DFT results

non-spin-polarized r2SCAN+rVV10//rev-vdW-DF2 in VASP gives the reaction Ta(HN(CH3)2)(NH2)* → Ta(NH2)* + HN(CH3)2* on ε-TaN(10-11) (remark: the same calculation in rev-vdW-DF2 missed its lab check; these minima needn't be the lowest) a forward barrier from the local minimum just before the transition state of 1.037 eV and a reverse barrier from the local minimum just after the transition state of 0.077 eV.

non-spin-polarized r2SCAN+rVV10//rev-vdW-DF2 in VASP gives CH₃* → CH₂* + H* on HfSi(210) (remark: the same calculation in rev-vdW-DF2 missed its lab check; these minima needn't be the lowest) a forward barrier from the local minimum just before the transition state of 0.902 eV and a reverse barrier from the local minimum just after the transition state of 1.043 eV.